PBEsol predicts that AgCu2S2O10 [C2/m, no. 12] (-2% uniaxial strain along [010]) has a ΔE vs. the undeformed cell of 1.231 meV atom⁻¹ and a uniaxial normal stress (compression negative) of -1.192 GPa.

MACE-MPA-0 (machine-learned potential) predicts that C15 ZrCo2 [Fd-3m] (+0.5% biaxial strain in the (001) plane) has a ΔE vs. the undeformed cell of 0.366 meV atom⁻¹ and a mean biaxial stress (tension positive) of 0.833 GPa.

PET-OMat-S (machine-learned potential) gives HfZr4Zn5 [P4/mmm] (+1.6% uniaxial strain along [100], other dimensions held) a ΔE vs. the undeformed cell of 1.842 meV atom⁻¹ and a uniaxial normal stress (compression negative) of 1.964 GPa.

rigid-ion Morse (force field) predicts that Ba2SnGeO6 [P4/mmm] (+2.4% biaxial strain in the (001) plane) has a ΔE vs. the undeformed cell of 11.24 meV atom⁻¹ and a mean biaxial stress (tension positive) of 5.535 GPa.

PET-OMat-S (machine-learned potential) predicts that tetragonal YC2 [I4/mmm, no. 139] (-2% uniaxial strain along [110]) has a ΔE vs. the undeformed cell of 3.442 meV atom⁻¹ and a uniaxial normal stress (compression negative) of -4.097 GPa.

CHGNet 0.3.0 (machine-learned potential) predicts that ordered MgTe0.2Se0.8 [Immm, no. 71] (+1% biaxial strain in the (100) plane) has a ΔE vs. the undeformed cell of 1.249 meV atom⁻¹ and a mean biaxial stress (tension positive) of 0.864 GPa.

PBEsol predicts that In5P2As3 [I-4m2] (+0.8% biaxial strain in the (110) plane) has a ΔE vs. the undeformed cell of 0.805 meV atom⁻¹ and a mean biaxial stress (tension positive) of 0.606 GPa.

PET-OMAD-S (machine-learned potential) gives Zr2GeC MAX phase [P6_3/mmc, no. 194] (+1.5% biaxial strain in the (0001) plane) a ΔE vs. the undeformed cell of 5.978 meV atom⁻¹ and a mean biaxial stress (tension positive) of 3.868 GPa.

LDA gives Ge2SiN4 [Fd-3m] (-1.5% biaxial strain in the (001) plane) a ΔE vs. the undeformed cell of 6.729 meV atom⁻¹ and a mean biaxial stress (tension positive) of -8.072 GPa.

GFN1-xTB (tight binding) gives ordered Si0.5Ge0.3Sn0.2 [Cm, no. 8] (-1.5% uniaxial strain along [001]) a ΔE vs. the undeformed cell of 1.893 meV atom⁻¹ and a uniaxial normal stress (compression negative) of -1.673 GPa.

r2SCAN predicts that CdZn3SnO6 [R3m] (+2.25% shear strain between [1-100] and [0001]) has a ΔE vs. the undeformed cell of 0.617 meV atom⁻¹ and a shear component of the stress tensor of 0.724 GPa.

EAM (force field) gives the Ti-Cu-Al compound Ti2CuAl2 [I4mm, no. 107] (-2% biaxial strain in the (001) plane) (remark: doubtful: it relaxed to a cell whose proportions differ from the given one's by over 8%) a ΔE vs. the undeformed cell of 3.800 meV atom⁻¹ and a mean biaxial stress (tension positive) of -2.033 GPa.